Simulation summary

formula	symmetry	case	theory	theoretical energy gap [eV]
Sn4SiS4Se6	P3m1	-	evGW0@r2SCAN	0.97
AlMoSi	P3_212	fixed TaAlSi cell	hybrid DFT (HSE06)	0.00
Ga3CuP2Se2	P-4m2	-	MS1	0.72
Ag7Ir	Fm-3m	-	WC	0.00